Simulation summary

Compound  Symmetry  Method  Volume-normalised absorption cross-section of a small spherical particle in water over 400–700 nm [μm²/μm³]  Volume-normalised absorption cross-section of a small spherical particle in water over 700–1350 nm [μm²/μm³]
Rb  I41/amd  DFT-r2SCAN  29  74
niobium zinc boride Nb4ZnB  No. 124  DFT-r2SCAN  13  3.7